Task: estimate the r2SCAN+rVV10 result for C4H4N6S4Zn (P2_12_12_1).
Answer: electron effective mass for density of states calculations 4.1 m_0, conduction-band effective DOS at 300 K 2.1e+20 per cm³, splitting between the lowest and second-lowest conduction bands 0.00 eV, hole mass 14 m_0, DOS effective mass m*_DOS (holes) 12 m_0 and hole effective density of states (Nv) at 300 K 9.9e+20 per cm³